First-principles data

Compound	Case	Method	Remark	Cu-N distance in the transition state (breaking bond) [Å]	Magnitude of the transition state's imaginary frequency (rigid slab) [cm-1]	Net Bader charge on the adsorbate in the transition state [e]	Zero-point correction to the forward barrier [eV]
reaction Cu(dmap)* → Cu* + dmap* on Al/Cu-terminated η2-CuAl(001) (axes b < c < a)	dmap: 1-dimethylamino-2-propoxide	rev-vdW-DF2	the surface itself rearranges; DFT didn't follow the whole path	2.79	43	-1.65	-0.03